Simulation summary

CdI2-type hafnium diselenide
functional: r2SCAN+D4
ΔHf: -1.55 eV atom⁻¹